Formula  Symmetry  Case  Method  Result
trigonal VHf₂Pt₂S₁₀  P3̄m1, No. 164  -  PBEsol+DMFT  largest lasting moment of a d shell in the paramagnet 1.133 μB; largest instantaneous moment of a d shell 2.006 μB; mass enhancement of the quasiparticles 1.963
tetragonal HfVO₄  P4̄2₁m, No. 113  -  PBEsol+DMFT  largest lasting moment of a d shell in the paramagnet 0.947 μB; largest instantaneous moment of a d shell 1.534 μB
Fe6CoSi  P4/mmm  -  PBEsol+DMFT  largest lasting moment of a d shell in the paramagnet 2.102 μB; largest instantaneous moment of a d shell 2.459 μB
monoclinic NiCu₅  P2/m, No. 10  -  PBEsol+DMFT  largest lasting moment of a d shell in the paramagnet 0.150 μB; largest instantaneous moment of a d shell 0.973 μB; mass enhancement of the quasiparticles 1.325
LaFeSi3  I4mm  -  PBEsol+DMFT  largest lasting moment of a d shell in the paramagnet 0.165 μB; largest instantaneous moment of a d shell 1.653 μB; mass enhancement of the quasiparticles 1.204
monoclinic Cr₂W₅  C2/m, No. 12  -  PBEsol+DMFT  largest lasting moment of a d shell in the paramagnet 0.103 μB; largest instantaneous moment of a d shell 1.854 μB; mass enhancement of the quasiparticles 1.096
rhombohedral YCuO₃  R3̄c, No. 167  +1.6% biaxial (0001) strain at constant perpendicular cell length  PBEsol+DMFT  largest lasting moment of a d shell in the paramagnet 0.132 μB; largest instantaneous moment of a d shell 0.945 μB; mass enhancement of the quasiparticles 1.347
tetragonal BaMn₂Pb₂  I4/mmm, No. 139  -  PBEsol+DMFT  largest lasting moment of a d shell in the paramagnet 3.684 μB; largest instantaneous moment of a d shell 3.787 μB
MnBO3  R-3c  -  PBEsol+DMFT  largest lasting moment of a d shell in the paramagnet 3.907 μB; largest instantaneous moment of a d shell 3.980 μB
Ca3Fe2O4Cl2  I4/mmm  on the lattice of Sr3Fe2O4Cl2  PBEsol+DMFT  largest lasting moment of a d shell in the paramagnet 3.805 μB; largest instantaneous moment of a d shell 3.842 μB
orthorhombic MnGa₂PO₈  Cmmm, No. 65  -  PBEsol+DMFT  largest lasting moment of a d shell in the paramagnet 2.534 μB; largest instantaneous moment of a d shell 2.883 μB
monoclinic FeAuAs₄  P2/m, No. 10  -  PBEsol+DMFT  largest lasting moment of a d shell in the paramagnet 0.361 μB; largest instantaneous moment of a d shell 1.644 μB; mass enhancement of the quasiparticles 1.316
cubic TiCo₄Pt  F4̄3m, No. 216  -1.5% biaxial (111) strain at constant perpendicular cell length  PBEsol+DMFT  largest lasting moment of a d shell in the paramagnet 0.590 μB; largest instantaneous moment of a d shell 1.610 μB; mass enhancement of the quasiparticles 1.855
orthorhombic Rh₄Pt₃  Imm2, No. 44  -  PBEsol+DMFT  largest lasting moment of a d shell in the paramagnet 0.198 μB; largest instantaneous moment of a d shell 1.319 μB; mass enhancement of the quasiparticles 1.162
cubic CrFe₃Te₄  P4̄3m, No. 215  -  PBEsol+DMFT  largest lasting moment of a d shell in the paramagnet 2.146 μB; largest instantaneous moment of a d shell 2.577 μB
rhombohedral HfTi₂Cr₂N₅  R3m, No. 160  20% unlike-species pairs, R3m ordering  PBEsol+DMFT  largest lasting moment of a d shell in the paramagnet 2.381 μB; largest instantaneous moment of a d shell 2.740 μB
tetragonal ZrRh₈  I4/mmm, No. 139  -  PBEsol+DMFT  largest lasting moment of a d shell in the paramagnet 0.139 μB; largest instantaneous moment of a d shell 1.300 μB; mass enhancement of the quasiparticles 1.223
orthorhombic Ni₅Ga₃  Cmmm, No. 65  -  PBEsol+DMFT  largest lasting moment of a d shell in the paramagnet 0.069 μB; largest instantaneous moment of a d shell 0.997 μB; mass enhancement of the quasiparticles 1.347
tetragonal La₂Ni₄CoSi₃  P4̄m2, No. 115  -  PBEsol+DMFT  largest lasting moment of a d shell in the paramagnet 1.444 μB; largest instantaneous moment of a d shell 1.798 μB
cubic CuCr₅Se₈  F4̄3m, No. 216  under biaxial strain of +2.4% in the (001) plane  PBEsol+DMFT  largest lasting moment of a d shell in the paramagnet 3.923 μB; largest instantaneous moment of a d shell 4.069 μB
cubic VTaMnGe  F4̄3m, No. 216  -  PBEsol+DMFT  largest lasting moment of a d shell in the paramagnet 1.294 μB; largest instantaneous moment of a d shell 2.390 μB; mass enhancement of the quasiparticles 1.807
rhombohedral MnTe₂  R3̄m, No. 166  under biaxial strain of -1.6% in the (0001) plane  PBEsol+DMFT  largest lasting moment of a d shell in the paramagnet 3.003 μB; largest instantaneous moment of a d shell 3.257 μB
orthorhombic MgTi₂O₄  Cmcm, No. 63  -  PBEsol+DMFT  largest lasting moment of a d shell in the paramagnet 0.209 μB; largest instantaneous moment of a d shell 1.342 μB; mass enhancement of the quasiparticles 1.432
cubic Ni₈N  Fm3̄m, No. 225  +1% axial strain in the [001] direction  PBEsol+DMFT  largest lasting moment of a d shell in the paramagnet 0.564 μB; largest instantaneous moment of a d shell 1.060 μB; mass enhancement of the quasiparticles 2.418